Task: estimate the HSE06+rVV10 on r²SCAN+rVV10 geometries result for one Ta atom on free-standing pristine monolayer 1H-WSe2, at 2% biaxial tension (remark: not checked against measurements; the top is a crossing of two electronic states; assumes that the spin changes freely).
Answer: barrier to pass through the sheet from its deepest site 3.60 eV

Q: What does r²SCAN+rVV10 give for Zn single atom + V_Te(top) + V_Te(bottom), same column, in free-standing 1H-MoTe2 monolayer (remark: not checked against measurements; the path didn't fully converge; may not be converged; assumes that the spin changes freely; leaving the opening costs more; at its deepest site the atom has taken the place of one Mo, which it pushed off)?
A: The barrier to pass through the sheet from its deepest site is 0.75 eV.

Q: What does r²SCAN+rVV10 give for single Hf atom on freestanding 1H-WSe2 monolayer with two adjacent Se column vacancies (four Se atoms missing) (remark: not checked against measurements; leaving the opening costs more; at its deepest site the atom has taken the place of one W, which it pushed off)?
A: The barrier to pass through the sheet from its deepest site is 1.41 eV.

Task: estimate the rev-vdW-DF2 on r²SCAN+rVV10 geometries result for single Pd atom on freestanding 1H-MoSe2 monolayer with two adjacent Se column vacancies (four Se atoms missing) (remark: not checked against measurements; leaving the opening costs more).
Answer: barrier to pass through the sheet from its deepest site 0.48 eV

Q: What does r²SCAN+rVV10 give for lone niobium atom on a free-standing one-layer 1T-SnS2 membrane with one missing S atom in the top face (remark: not checked against measurements; may not be converged)?
A: The barrier to pass through the sheet from its deepest site is 2.86 eV.

Q: What does HSE06+rVV10 on r²SCAN+rVV10 geometries give for one Sn atom on free-standing monolayer 1T-PtSe2 with two Se vacancies, one in each face and as close as they can be (remark: not checked against measurements; leaving the opening costs more)?
A: The barrier to pass through the sheet from its deepest site is 1.49 eV.